Computed values

cubic Laves phase LuCo₂ (space group Fd3̄m); GGA-PBE; magnetization M: 0.65 μ_B/atom
MoH₂S₂ (space group P6̄m2); r²SCAN+rVV10; enthalpy of formation: -0.58 eV/atom